Computed values

crystal; symmetry; case; functional; remark; result
HfF4(100); -; reaction Hf(OCH3)3* + F* + Si(CH3)3(OCH3)(g) → Hf(OCH3)4* + SiF(CH3)3(g) at a top Hf atom (originally bonded to 6 F), 1.52 nm² cell; RPBE//r2SCAN+rVV10; "not checked against measurements; a state may be metastable"; ligand-uptake reaction energy 0.25 eV
ZnO (P63mc) at a doping level of 1.2×10²¹ cm⁻³ (2.78% substitution of Zn by Hf); -; periodic array of neutral dopants, at the undoped r2SCAN lattice, no spin-orbit coupling; HSE06 on r2SCAN geometries; not checked against measurements; ε_F − ε_c 1.717 eV
antiparallel bilayer of GaSe midway between AbbA BaaB and AbbA CbbC stacking; -; sites lettered from the bottom, anions in capitals; HSE06-D3(BJ) on r2SCAN+rVV10 geometries; "not checked against measurements; sensitive to the layer spacing, which this method didn't relax"; energy relative to AbbA BaaB stacking 18.98 meV per unit cell
bare Ru(0001); -; "reaction [C5H6O2]H* + Hf(OtBu)4 → [C5H6O2]Hf(OtBu)3* + tBuOH (Hf(OtBu)4 = tetrakis(tert-butoxo)hafnium) at a full inhibitor layer of acetylacetone (enol) (bound by Hacac → C5H7O2* + ½ H2; 2.5 per nm²), 1.57 nm² cell, gas at 10 Pa"; transition-state theory on r2SCAN+rVV10; "not checked against measurements; with estimated vibrations"; "Arrhenius activation energy of the reaction from the adsorbed state at 250 °C 0.88 eV; log10 of the prefactor of the reaction from the adsorbed state in s⁻¹ at 250 °C 11.8; log10 of the forward rate constant from the adsorbed state (s⁻¹) at 250 °C 3.3; log10 of the back-reaction rate constant in s⁻¹ at 250 °C 7.8; E_a,des of the gaseous product at 250 °C (Arrhenius) 1.08 eV; log10 of the prefactor of desorption of the gaseous product in s⁻¹ at 250 °C 14.4"
clean W(110); -; "C atom (in CO; bonded to O, and to 4 W of the surface) of reacted tricarbonyl(1,3-cyclohexadiene)ruthenium (split into C8H8O2Ru (on W) and CO (on W)), coverage 0.88 per nm²"; RPBE ΔSCF on r2SCAN+rVV10 geometries; "its lab check passed, but had no case like this; other products may be lower"; binding energy E_b of the carbon 1s level with respect to the Fermi energy after calibration to one experimental line 284.75 eV
surface reaction CHC(ads) → C2(ads) + H(ads) on the Mo/N-terminated (001) plane of β-Mo2N; -; -; harmonic transition-state theory on optB88-vdW//rev-vdW-DF2; the same calculation in rev-vdW-DF2 missed its lab check on barriers; "log₁₀ of the forward rate constant k_f (s⁻¹) at 200 °C 2.5; log₁₀ of the forward rate constant k_f (s⁻¹) at 300 °C 4.3; log₁₀ of the forward rate constant k_f (s⁻¹) at 400 °C 5.6; log10 k_b (s⁻¹ per site, unit coverages) at 300 °C 4.8"
Ta(NtBu)(NEt2)3 adsorbed on β-Si3N4(0001) with 6.0 NH2 and 6.0 NH per nm²; -; coverage 0.67 per nm², intact; r2SCAN+rVV10; not checked against measurements; adsorption energy (negative if bound) -0.98 eV
gas-phase dissociative ionization e⁻ + ZrCl(OMe) → ZrCl + OCH3⁺ (rearranged) + 2 e⁻; -; -; PBE0-D3(BJ)//ωB97X-D3(BJ); "not checked against measurements; a ground state's spin is unsure"; thermochemical reaction threshold ΔE(0 K) 12.38 eV
AlH(CH3)2I on Al-terminated Al3Ti(110); -; -; rev-vdW-DF2; "a bond is so stretched that an adsorbate may be little more than its pieces; some starts fell apart, so it may be short-lived"; "Bader charge on the adsorbate (net) -1.10 e; work function change upon adsorption at one adsorbate per 1.4 nm² 0.12 eV; harmonic ν_max of the adsorbate 2996 1/cm"
AlN(10-10), with one F on each top Al and one H on each top N; -; etch step *Al + *NH + HCl(g) + H2O(g) → *Al-Cl + *NH-H + H2O(g) (HCl splitting its H-Cl bond over Al and NH, with H2O as the proton's relay), 0.93 nm² cell; r2SCAN+rVV10; -; "highest occupied level of the slab relative to the vacuum level before reaction -8.55 eV; LUMO level of the slab before the etch step (E_vac = 0) -3.28 eV; outward dipole moment of the cell at the TS relative to the unreacted surface 0.23 e Å"
bare TiN(100); -; "reaction ZrCl4 → ZrCl3* + Cl* at a full inhibitor layer of butanethiol (bound by BuSH → C4H9S* + ½ H2; 5.6 per nm²), less one molecule per cell,, 1.78 nm² cell, gas at 10 Pa"; transition-state theory on rev-vdW-DF2//r2SCAN+rVV10; "not checked against measurements; an unconfirmed saddle; its electronic state is in doubt; other bonds change too; the inhibitors move aside, over an unknown barrier; the reference layer relaxed to a lower form; with estimated vibrations"; "log10 of the net rate per site in s⁻¹ at 150 °C, for this reaction in the absence of competing ones -14.4; log10 of the net rate per site in s⁻¹ at 250 °C, for this reaction in the absence of competing ones -12.0; log10 of the net rate per site in s⁻¹ at 350 °C, for this reaction in the absence of competing ones -11.4"
bare anatase TiO2(101); -; etch step CH3F(g) → CH3 (on 1 O) + F (on 1 Ti) (CH3F breaking its C-F bond), 1.16 nm² cell; HSE06-D3(BJ)//r2SCAN+rVV10; not checked against measurements; "barrier height measured from the adsorbed state 1.77 eV; transition state energy with respect to the separated reactants 1.19 eV; reverse barrier 2.42 eV"
bare a-InGaZnO4 surface; -; "surface Ga atom (bonded to 3 O, and to F of the adsorbate; 1.8 Å below the adsorbate-free surface's top heavy atom) beside reacted XeF2 (split into Xe (on Zn) and 2 × F (on Ga)), coverage 0.86 per nm²"; r2SCAN on r2SCAN+rVV10 geometries; "one small patch, and a learned potential made the glass; other products may be lower"; "ground-state q_Bader(Ga) 1.94 e; Bader charge on Ga in the core-hole state, including the charge of the hole 2.33 e"
cubic C; Fd-3m; interstitial nitrogen (N_{i}), charge +1, C2 but nearly C2v symmetry, local vibrational mode: the highest of 3, mainly a stretch of C-N; HSE06 at r2SCAN's lattice; -; ω_harm 1904 1/cm
organosilicate glass (SiCOH) with one methyl group to each Si (modelled as Si22C22O33H66); -; reaction Si-O + H2O → Si-OH + H-O of one molecule with one Si-O bond, at one 1.65 Å bond picked for a low transition state and for a low product, with the attacked Si bonded to 3 O and 1 C, and the leaving O to 2 Si at an angle of 128° to the bond; PBE0-D3(BJ) on r2SCAN+rVV10 geometries; "the same calculation in r2SCAN+rVV10 missed its lab check on reaction energies; the glass is a bond-switching model"; Δ_rE relative to the infinitely separated molecule and glass, negative if exoergic -0.53 eV
reaction Mo(PhEt)* → Mo(cyclo[C(CHCH3)CHCHCHCHCH])* + H* on Mo(110); -; PhEt: ethylbenzene; rev-vdW-DF2; this method puts whole depositions too far uphill; ΔE_r (each adsorbed species calculated separately) -0.53 eV